Within r2SCAN, Cd4Ta3SbO14 in Pmma, No. 51 is found to have a density of 7.97 g/cm³ and a cohesive energy of 5.47 eV/atom.

Within HSE06, Hf3GeO8 in I-42m, No. 121 is found to have a bulk modulus in HSE06 of 228 GPa, a shear modulus in HSE06 of 50 GPa and a Young's modulus in HSE06 of 140 GPa.